First-principles data

KTiF2Cl2 in P4/mmm was studied in r²SCAN-L, where its D(E) averaged from about 0.2 eV below to about 0.2 eV above E_F equals 0.405 states/eV per atom, its spin polarization near E_F equals 100 % and its largest local magnetic moment (spin contribution) equals 0.900 μB.
La3GeSeS in C2 was studied in GGA-PBEsol, where its D(E) averaged from about 0.4 eV below to about 0.4 eV above E_F equals 0.386 states/eV per atom, its highest zone-center phonon frequency of the computed cell equals 225.6 cm^-1 and its formation energy referenced to the Immm phases of La3GeSe2 and La3GeS2 equals 4.501 meV atom⁻¹.
Ba2Mg2Al5Ga in C222 was studied in MACE-MPA-0 (machine-learned potential), where its mean atomic volume equals 25.2 Å³ per atom.
AuPd2In3 in P4/mmm was studied in r²SCAN+SOC, where its mean atomic volume equals 18.2 Å³ per atom.
AgZnVO4 in I-4 (+1.6% biaxial strain in the (100) plane) was studied in GGA-PBEsol, where its min. optical phonon freq. at Γ (imag. as negative) equals 56.44 cm^-1.
VIr in Cmcm was studied in GGA-PBEsol, where its theoretical band gap E_g equals 0.00 eV.
HfFe5 in F-43m (+3.6% uniaxial strain along [110]) was studied in PET-OMat-S (machine-learned potential) (remark: without LO-TO splitting), where its highest optical phonon frequency at Γ equals 381 cm^-1.
Within AM05, Ca2CuNiGe2 in P-4m2 is found to have a mean atomic volume of 19.1 Å³ per atom.
HfTa2W3C6 in P4/mmm was studied in PET-MAD-S 1.6 (machine-learned potential), where its bulk modulus K equals 309 GPa.
Within r²SCAN, In3P2Sb in I-4m2 is found to have a min. optical phonon freq. at Γ (imag. as negative) of 46.29 cm^-1, a direction-averaged lattice contribution to the thermal conductivity at 300 K of 15.71 W/mK, a lattice thermal conductivity perpendicular to the c axis at 300 K of 17.96 W/mK and a direction-averaged lattice contribution to the thermal conductivity at 300 K with every element isotopically pure of 15.80 W/mK.
Within mBEEF, GdCo2Si2 in P4/mmm (on the lattice of GdIr2Si2) is found to have a D(E) averaged from about 0.4 eV below to about 0.4 eV above E_F of 0.637 states/eV per atom, a spin polarization near E_F of 21.71 % and a largest local magnetic moment (spin contribution) of 6.952 μB.
RbPbI3 in I4/mcm was studied in TASK, where its theoretical band gap E_g equals 2.60 eV.
Pt3Rh in Pm-3m (at 6 GPa) was studied in DFT-LDA, where its min. optical phonon freq. at Γ (imag. as negative) equals 141.9 cm^-1.
Within GGA-PBEsol, Cd3HgSe4 in P-43m is found to have a mean atomic volume of 28.3 Å³ per atom.
Within r²SCAN, PtPbBiO6 in P312 is found to have a mean atomic volume of 13.9 Å³ per atom.
CuAu2AsTe4 in I-42m was studied in rVV10 (remark: doubtful: it includes the strain energy of another functional's geometry), where its formation energy from the elements equals 0.06 eV atom⁻¹.
Zr3Pt2RuZn3 in P-62m was studied in PET-OMAD-S (machine-learned potential) (remark: without LO-TO splitting), where its highest optical phonon frequency at Γ equals 225 cm^-1.
Within MS1, Cd3ZnSe4 in P-4m2 is found to have a mean atomic volume of 27.5 Å³ per atom.
Li2BaSnO4 in I-42m was studied in r²SCAN, where its mean atomic volume equals 14.0 Å³ per atom.
InMg5 in P4/mmm was studied in r²SCAN, where its density equals 2.872 g/cc, its average nearest-neighbour interatomic distance equals 3.172 Å, its lattice constant a equals 3.184 Å, its c-axis length equals 13.48 Å and its mean distance d_avg of the 12 nearest atoms from the Mg site equals 3.184 Å.
AgHg2GaTe4 in I-42m (+2.4% biaxial strain in the (001) plane, other dimensions held) was studied in PBEsol+D3, where its strain energy per atom equals 10.53 meV atom⁻¹ and its mean biaxial stress (tension positive) equals 2.288 GPa.
Mg2ZnCo2O5 in Imm2 was studied in r²SCAN, where its density equals 4.384 g/cc, its average nearest-neighbour interatomic distance equals 1.965 Å, its lattice constant a equals 3.223 Å, its unit cell dimension b equals 16.08 Å, its c-axis length equals 4.559 Å and its mean distance d_avg of the 4 nearest atoms from the Co site equals 1.979 Å.
Within r²SCAN, YVOSe2 in C2/m is found to have a D(E) averaged from about 0.4 eV below to about 0.4 eV above E_F of 0.233 states/eV per atom, a spin polarization near E_F of 89.62 % and a largest local magnetic moment (spin contribution) of 1.943 μB.
Within PET-OMAD-S (machine-learned potential), MgLaNO in P4/mmm is found to have a mean atomic volume of 15.0 Å³ per atom.